PBEsol on rescaled r2SCAN geometries predicts that an excess carbon atom in a-Ti$_{47}$N$_{33}$O$_{20}$ (average over simulation cells, zero-point energy not included) (remark: not checked against measurements; a site's energy may be too low, if the glass itself settled; a most stable site has a host atom moved to another place, and a lower one may have been missed; a learned potential made the glass) has a lowest-energy-site solution energy per atom vs. diamond of -0.91 eV.